Task: estimate the DFT (LDA) result for tetragonal Hf3ZrO8 [#121] (remark: doubtful).
Answer: harmonic average of the effective mass of holes over crystal directions 1.264 m₀

Task: estimate the DFT (PBEsol) result for tetragonal NbP [#109] (at 2 GPa).
Answer: volume 15.4 Å^3/atom

Task: estimate the DFT (PBEsol) result for CoNiSi2 [Pmm2] (-1% uniaxial strain along [001]).
Answer: volume 11.0 Å^3/atom

Task: estimate the DFT (PBE) result for rhombohedral Co10As4P [#166].
Answer: magnetization M 0.00 Bohr magnetons per atom